Computed values

AgTaW₃ (Cm), -2% [001] uniaxial strain | PBEsol | strain energy: 7.980 meV/atom | longitudinal stress in uniaxial tension (+) or compression (−): -7.926 GPa
Ge₂Sc₂Te₅ (P3̄m1), -0.75% equibiaxial strain in (0001) | LDA | strain energy: 0.929 meV/atom | half-trace of the in-plane stress tensor (compression negative): -0.737 GPa
tausonite (O₃SrTi), -3% [001] uniaxial strain | LDA | strain energy: 12.15 meV/atom | longitudinal stress in uniaxial tension (+) or compression (−): -11.64 GPa
S₂Ti (P6₃/mmc), -0.5% [0001] uniaxial strain | GFN1-xTB (tight binding) (remark: doubtful: it relaxed to a cell whose proportions differ from the given one's by over 8%) | strain energy: 0.119 meV/atom | longitudinal stress in uniaxial tension (+) or compression (−): -0.457 GPa
Ge₂NbSi₆Ti₂Zr (C222), -1.6% equibiaxial strain in (010) | PW91 (remark: doubtful: it includes the strain energy of another functional's geometry) | strain energy: 20.22 meV/atom
Ge₆Si₅Sn (P4̄m2), sheared by +3.38% between the [110] and [001] axes | PET-OMAD-S (machine-learned potential) | strain energy: 3.601 meV/atom | tangential stress: 1.575 GPa
InGa3N4 (P3m1), -3% uniaxial strain along [0001] | PET-OMat-S (machine-learned potential) | strain energy: 10.19 meV/atom | longitudinal stress in uniaxial tension (+) or compression (−): -8.394 GPa
Ge7Si (P3m1), -2.25% uniaxial strain along [11-20], other dimensions held | PBEsol | strain energy: 5.506 meV/atom | longitudinal stress in uniaxial tension (+) or compression (−): -3.451 GPa
2H AlCu₃ martensite, +1% (010) biaxial strain, out-of-plane dimension fixed | EAM (force field) | strain energy: 2.258 meV/atom | half-trace of the in-plane stress tensor (compression negative): 2.886 GPa
C₂TaW (R3̄m), -4.5% (101̄0) biaxial strain, out-of-plane dimension fixed | PET-MAD-S 1.6 (machine-learned potential) | strain energy: 107.9 meV/atom | half-trace of the in-plane stress tensor (compression negative): -41.24 GPa
ordered Ga₀.₅Al₀.₅Bi (P3m1), -3% [0001] uniaxial strain | PET-OMat-S (machine-learned potential) | strain energy: 6.249 meV/atom | longitudinal stress in uniaxial tension (+) or compression (−): -1.990 GPa
F₃MgN₃Pt₃ (Pm), -3% (001) biaxial strain, out-of-plane dimension fixed | PET-MAD-S 1.6 (machine-learned potential) | strain energy: 31.77 meV/atom | half-trace of the in-plane stress tensor (compression negative): -12.79 GPa
ordered Ge₁.₅Si₁.₅N₄ (C2), -1% equibiaxial strain in (010) | SevenNet-l3i5 (machine-learned potential) | strain energy: 1.951 meV/atom | half-trace of the in-plane stress tensor (compression negative): -2.939 GPa
2H-PbI2 (P-3m1), +3% biaxial strain in the (0001) plane | LDA | strain energy: 6.004 meV/atom | half-trace of the in-plane stress tensor (compression negative): 0.796 GPa
ordered Ga₀.₆₂₅Al₀.₃₇₅N (Cm), +0.75% [001] uniaxial strain | SevenNet-l3i5 (machine-learned potential) | strain energy: 0.522 meV/atom | longitudinal stress in uniaxial tension (+) or compression (−): 1.982 GPa
α-Mg, -2.4% equibiaxial strain in (112̄0) | MEAM (force field) | strain energy: 5.825 meV/atom | half-trace of the in-plane stress tensor (compression negative): -1.677 GPa
wurtzite CdS, -1% equibiaxial strain in (0001) | MACE-MPA-0 (machine-learned potential) | strain energy: 1.445 meV/atom | half-trace of the in-plane stress tensor (compression negative): -0.890 GPa
FeNaO₆Sn₂ (C2/c), +0.8% equibiaxial strain in (001) | MACE-MPA-0 (machine-learned potential) (remark: not the ground state) | strain energy: 0.539 meV/atom | half-trace of the in-plane stress tensor (compression negative): 0.744 GPa
BaCaHfO₆Zr (Pm), +2% [100] uniaxial strain | r2SCAN | strain energy: 2.918 meV/atom | longitudinal stress in uniaxial tension (+) or compression (−): 3.520 GPa
FePt₃Zr₂ (R3̄m), sheared by +1.8% between the [0001] and [11̄00] axes | MACE-MPA-0 (machine-learned potential) | strain energy: 1.141 meV/atom | tangential stress: 1.193 GPa
Si₄TaTi (Amm2), uniaxial ε_[010] = +1%, ε_⊥ = 0 | MACE-MPA-0 (machine-learned potential) | strain energy: 1.334 meV/atom | longitudinal stress in uniaxial tension (+) or compression (−): 2.930 GPa
AlH3 (Pnnm), -1.5% biaxial strain in the (010) plane | PBEsol | strain energy: 1.287 meV/atom | half-trace of the in-plane stress tensor (compression negative): -1.460 GPa
akimotoite (MgSiO3) (R-3), -3% biaxial strain in the (0001) plane, other dimensions held | PET-OMat-S (machine-learned potential) | strain energy: 29.98 meV/atom | half-trace of the in-plane stress tensor (compression negative): -18.78 GPa
Mo₂ReS₃Se₃, nanosheet, in-plane ε_xx = ε_yy = -1.5% | r2SCAN | strain energy: 6.871 meV/atom | mean normal membrane stress (tension positive): -2.014 N/m
Ge2SiN4 (Imma), +5.4% shear strain between [001] and [100] | MACE-MPA-0 (machine-learned potential) | strain energy: 19.71 meV/atom | tangential stress: 12.27 GPa
CuInSe₂ (R3m), -2.25% equibiaxial strain in (101̄0) | MACE-MPA-0 (machine-learned potential) | strain energy: 6.282 meV/atom | half-trace of the in-plane stress tensor (compression negative): -1.808 GPa
Al₃La₂O₉Y (P4/mmm), +1.5% equibiaxial strain in (001) | MACE-MPA-0 (machine-learned potential) | strain energy: 5.393 meV/atom | half-trace of the in-plane stress tensor (compression negative): 5.190 GPa
rock salt CTi, +2% equibiaxial strain in (111) | GFN1-xTB (tight binding) | strain energy: 11.64 meV/atom | half-trace of the in-plane stress tensor (compression negative): 9.151 GPa
SSeSn, nanosheet, in-plane ε_xx = ε_yy = +1.2% | PBEsol | strain energy: 2.905 meV/atom | mean normal membrane stress (tension positive): 0.976 N/m
HfVNb2N4 (P2/m), +0.8% biaxial strain in the (100) plane | PET-OMAD-S (machine-learned potential) | strain energy: 1.725 meV/atom | half-trace of the in-plane stress tensor (compression negative): 3.354 GPa
SeTeW, nanosheet, in-plane ε_xx = ε_yy = -2.4% | Stillinger-Weber (force field) | strain energy: 15.95 meV/atom | mean normal membrane stress (tension positive): -3.325 N/m
4H-SiC (P63mc), +2.4% shear strain between [11-20] and [1-100] | SevenNet-0+D3(BJ) (machine-learned potential) | strain energy: 2.234 meV/atom | tangential stress: 2.907 GPa